Simulation summary

When RbAgZnS₂ in C2/c, #15 is calculated with DFT (r2SCAN), the formation energy is -0.87 eV/atom.

When Zn₂SnSiAs₂P₂ in P1, #1 is calculated with DFT (r2SCAN), the formation energy is -0.30 eV/atom.

We ran LAK on TiCoAg in I4mm, #107 (remark: doubtful: it includes the strain energy of another functional's geometry) and found that its formation energy is 0.22 eV/atom.

When PbO2 in I4/m is calculated with SOGGA, the formation energy is -0.85 eV/atom. Experiment gives PbO2 (P42/mnm) a formation enthalpy of -276.65 kJ/mol, or -0.95576 eV/atom (298 K).

When Y₂CuAgSe₄ in Cm, #8 is calculated with DFT (LDA), the formation energy is -1.22 eV/atom.

We ran HSE06+D3(BJ) on Sn₂PtS₄Se₂ in P3m1, #156 (remark: doubtful: it includes the strain energy of another functional's geometry) and found that its formation energy is -0.51 eV/atom.

When MoPtGe in P2₁/m, #11 is calculated with DFT (r2SCAN), the formation energy is -0.18 eV/atom.

We ran DFT (r2SCAN) on HfIrCoAl in F-43m and found that its formation energy is -0.87 eV/atom.

We ran DFT (LDA) on ZnCdGeSe4 in I-4 and found that its formation energy is -0.44 eV/atom.

We ran hybrid DFT (HSE06) on Ti₂NbTa₃N₆ in R3, #146 (remark: doubtful: it includes the strain energy of another functional's geometry) and found that its formation energy is -1.17 eV/atom.

When NaBaAgSnSe₄ in I4̄, #82 is calculated with SevenNet-0 (machine-learned potential), the formation energy is -0.96 eV/atom.

We ran r2SCAN+D4 on SrLa₂AlC in P4/mmm, #123 and found that its formation energy is -0.12 eV/atom.

We ran BEEF-vdW on RbKCd2Sb2 in P-3m1 and found that its formation energy is -0.41 eV/atom.

We ran PET-OMat-S (machine-learned potential) on Sc₅Cr in Cmmm, #65 (remark: not the ground state) and found that its formation energy is 0.13 eV/atom.

We ran DFT (r2SCAN) on Pb₂SbI in R3̄m, #166 and found that its formation energy is -0.42 eV/atom.

We ran DFT (LDA) on Sn₅Si₃C₂ in R3m, #160 (remark: doubtful: it includes the strain energy of another functional's geometry) and found that its formation energy is 0.52 eV/atom.